compound & case & theory & remark & result \\
\hline
gaseous Hnacnac & name: N,N'-dimethyl-2,4-pentanediimine (enamine) & binary-encounter-Bethe (BEB) theory on Hartree-Fock orbitals with an ωB97M-V threshold & not checked against measurements & total electron-impact ionization cross section at 50 eV 20.3 Å²; total electron-impact ionization cross section at 70 eV 21.7 Å²; total electron-impact ionization cross section at 100 eV 21.2 Å²; total electron-impact ionization cross section at 200 eV 16.9 Å²; total electron-impact ionization cross section at 500 eV 9.94 Å²; total electron-impact ionization cross section at 1000 eV 6.03 Å² \\
amorphous HfO$_{2}$ with a surface OH density of 6.7 nm⁻² & surface O atom (bonded to 2 H and Hf; donating 2 H bonds to O; 1.3 Å below the adsorbate-free surface's top heavy atom) beside reacted tBuCOOH (split into C5H9O2 (on Hf) and H (on O)), coverage 0.84 per nm² & r²SCAN on r²SCAN+rVV10 geometries & one small patch, and a learned potential made the glass; other products may be lower & Bader charge of O (ground state) -1.41 e; Bader charge of O (with the core hole, counting its charge) -0.88 e \\
the aqueous conversion of [Sn(C2H3O2)(OH)3(H2O)2] (distorted octahedral, singlet, ligand bound by 1 carboxyl O) to [Sn(C2H3O2)(OH)3(H2O)] (octahedral, singlet, ligand bound by 2 carboxyl O) & balanced by liquid water; ligand, in any protonation state: acetate & r²SCAN-D4/SMD//B3LYP-D4 with no outer waters & not checked against measurements & standard Gibbs energy change at 25 °C -7.7 kJ/mol \\
reaction HCl* + O* → OH* + Cl* on Cu(111) & - & harmonic transition-state theory on r²SCAN+rVV10//rev-vdW-DF2 & the same calculation in rev-vdW-DF2 missed its lab check on barriers & log10 of the forward rate constant in s⁻¹ (200 °C, per site at unit coverages) 12.7; log10 of the forward rate constant in s⁻¹ (300 °C, per site at unit coverages) 12.6; log10 of the forward rate constant in s⁻¹ (400 °C, per site at unit coverages) 12.6; log10 of the backward rate constant in s⁻¹ (300 °C, per site at unit coverages) -2.5 \\
cyclo[CH(O)CHCHCHCH]* → C5H5* + O* on the Co(0001) surface & - & RPBE//rev-vdW-DF2 & not checked against measurements & reaction energy (each species adsorbed separately) -1.13 eV \\
Si(100)-p(2×2) (clean, buckled dimers) & O atom (bonded to C, and to Si of the surface) of intact adsorbed hexafluoroacetylacetone (enol), coverage 0.85 per nm² & PBEsol ΔSCF on r²SCAN+rVV10 geometries & its lab check passed, but had no case like this & core-level O 1s binding energy (from the vacuum level of the adsorbate-free surface, calibrated to one measured line) 537.46 eV \\
the gas-phase reaction W(PF3)3 → W(PF3)2 + PF3 & - & a collision-limit estimate on CCSD(T)//PBE0-D3(BJ) & not checked against measurements & log10 of an upper bound on the high-pressure rate constant in s⁻¹ (200 °C) -10.2; log10 of an upper bound on the high-pressure rate constant in s⁻¹ (300 °C) -4.7; log10 of an upper bound on the high-pressure rate constant in s⁻¹ (400 °C) -0.8 \\
isolated neutral O–Cu diatomic system & lowest electronic state found, head-on collision, by centre-of-mass energy & scalar-relativistic r²SCAN & not checked against measurements & distance of closest approach (at 1 eV) 1.297 Å; distance of closest approach (at 3 eV) 1.245 Å; distance of closest approach (at 10 eV) 1.131 Å; distance of closest approach (at 30 eV) 0.969 Å; distance of closest approach (at 100 eV) 0.750 Å; distance of closest approach (at 300 eV) 0.559 Å \\
SiI3OH adsorbed on Si-terminated Mo5Si3(110) & - & RPBE//rev-vdW-DF2 & the same calculation in rev-vdW-DF2 missed its lab check & adsorption energy (negative if bound) 0.15 eV; formation energy (against H2O(g), SiH4(g), HI(g) and H2(g)) -2.27 eV \\
the gas-phase dissociation Mo(CO)4(PF3)⁻ → Mo(CO)3(PF3)⁻ + CO & - & ωB97M-V//ωB97X-D3(BJ) & not checked against measurements & dissociation energy at 0 K 1.82 eV \\
Ga dangling bond back-bonded to three N atoms near the interface of SiO$_{2}$ on the polar faces of Al$_{0.25}$Ga$_{0.75}$N & 0.6 Å into the Al0.25Ga0.75N from interface 1, the metal face, (0001), of Al0.25Ga0.75N against SiO2, total charge 0, reaction: Ga• + HF → Ga-F + H & r²SCAN+rVV10 & one path at one site in one model; the released atom ends up bonded, not free; an end point may not be fully relaxed; a doubtful saddle; no saddle lies above both ends; more than one step, with one saddle converged; not checked against measurements & energy of the transition state relative to the neutral dangling bond alone and HF in the gas -0.79 eV \\
interstitial C at the asymmetric 52.2° grain boundary (3 -4 0)/(2 -11 10) (Σ75) in CsCl-type RuAl & site ranked 2 of 125 from the most stable by a learned potential, 0.75 solute atoms per nm² & LAK + Landauer transport & the same calculation in r2SCAN missed its lab check on pure metals' clean boundaries & specific resistance added to the clean boundary's 0.126 fΩ m²; specific resistance 1.54 fΩ m²; mean electron reflection probability (incident from the (3 -4 0) grain) 67.5 %; mean electron reflection probability (incident from the (2 -11 10) grain) 67.7 %; Landauer conductance per area 0.4392 ×10¹⁵ S/m² \\
isolated neutral K–Tc diatomic system & lowest electronic state found, relative to the separate atoms & scalar-relativistic PBE0 & not checked against measurements & interaction energy (0.25 Å apart) 8681.2 eV; interaction energy (0.3 Å apart) 5756.5 eV; interaction energy (0.35 Å apart) 3981.9 eV; interaction energy (0.4 Å apart) 2757.6 eV; interaction energy (0.45 Å apart) 1975.4 eV; interaction energy (0.5 Å apart) 1457.1 eV \\
aqueous-phase reaction of [Au(H$_{2}$O)$_{2}$]⁺ with C$_{6}$H$_{4}$N$_{3}$⁻ giving [Au(C$_{6}$H$_{4}$N$_{3}$)(H$_{2}$O)] + H$_{2}$O & ligand, in any protonation state: benzotriazole & PBE0-D3(BJ)/SMD//B3LYP-D4 with no outer waters & the same calculation in ωB97M-V/SMD missed its lab check; the method's mean absolute error on like measurements is 8.8 log units & log10 of the binding constant at 25 °C 20.2 \\
hydrogen interstitial (H_i) in a-In-Ga-Zn-O with In:Ga:Zn = 2:1:1 & 171-atom sample no. 2 & DD-PBE0 + transition-state theory with r²SCAN prefactors & a learned potential made the glass; the activation energy is too high, to judge by measurements & log10 of the defect's diffusivity in cm²/s (charge +1, at 100 °C) -17.5; log10 of the defect's diffusivity in cm²/s (charge +1, at 200 °C) -14.2; log10 of the defect's diffusivity in cm²/s (charge +1, at 300 °C) -12.0; log10 of the defect's diffusivity in cm²/s (charge +1, at 400 °C) -10.5 \\
gas-phase dissociative electron attachment e⁻ + MoOCl(NEt2) → MoOCl + NEt2⁻ & - & B2GP-PLYP-D3(BJ)//ωB97X-D3(BJ) & not checked against measurements; a ground state's spin is unsure & thermochemical threshold energy at 0 K 2.86 eV \\
clean Si$_{0.5}$Ge$_{0.5}$(100)-p(2×2) surface with buckled dimers & recoil ejection of Ge from the surface, kick 50° from the outward normal at a random open azimuth to the Ge atom, which has 2 Ge-Ge and 1 Ge-Si bonds to the surface and is outermost, 1.22 nm² cell at 0 K & r²SCAN+rVV10 on r²SCAN geometries & not checked against measurements & frozen-atom removal energy (to take neutral Ge far away with every atom frozen) 5.62 eV \\
amorphous InGaZnO4 of low density (5.53 g/cm³) & O atom (bonded to 2 In, 1 Ga and 1 Zn at 1.93 to 2.34 Å), defect-free, quenched sample 7 & r2SCAN & such values missed their lab check; a learned potential made the glass & quadrupole coupling C_Q of ¹⁷O 1.27 MHz; field-gradient asymmetry η 0.05 \\
bare tungsten(110) & tetrakis(dimethylamido)hafnium adsorbed on a full inhibitor layer of (dimethylamino)trimethylsilane (bound by SiMe3(NMe2) → SiC5H14N* + ½ H2; 2.0 per nm²), 1.48 nm² cell, gas at 10 Pa & transition-state theory on rev-vdW-DF2//r²SCAN+rVV10 & not checked against measurements; with estimated vibrations & log10 of the equilibrium fractional coverage by the intact molecule, ignoring reactions (250 °C) -10.6 \\
amorphous indium gallium zinc oxide with an atomic ratio of In:Ga:Zn = 5:1:3 & O atom (bonded to 1 Ga and 3 Zn; 3.98 Å from the defect) at interstitial H (charge -1; as H on metal; nearest metals Zn at 1.7 Å, Zn at 1.8 Å, Zn at 1.9 Å, In at 3.3 Å and In at 3.3 Å) & HSE06 on r²SCAN geometries & such values missed their lab check; a learned potential made the glass; usually not the lowest form at this charge & quadrupole coupling C_Q of ¹⁷O 2.05 MHz \\
O at an interstitial site in amorphous Ga-Zn oxide (Ga:Zn = 2:1 at. ratio) & charge -2, as an oxide ion, with O bonded to Ga at 1.85 Å, Ga at 1.90 Å, Zn at 1.98 Å & r2SCAN & a learned potential made the glass & highest harmonic wavenumber of the defect's atoms, with the host held 650 cm-1; Bader charge of that O -1.31 e \\
α-cristobalite SiO$_{2}$(101) (Si-H coverage 4.9 nm⁻²) & butanethiol adsorbed, 1.63 nm² cell & transition-state theory on ωB97M-V//r²SCAN+rVV10 & not checked against measurements & log10 of the rate constant of molecular desorption in s⁻¹ (150 °C) 12.3 \\
indium phosphide & substitutional Ga on the P site (GaP), net spin 2 μB at charge 0 and 1 μB at charge -1 & HISS & the spin is unsure; such values missed their lab check & emission width at 0 K (hole capture at charge -1) 0.16 eV \\
dissociative electron capture by gaseous MoF$_{2}$(NH$_{2}$) to give MoF(NH$_{2}$) + F⁻ & - & B2GP-PLYP-D3(BJ)//ωB97X-D3(BJ) & not checked against measurements & thermochemical threshold energy at 0 K 2.14 eV \\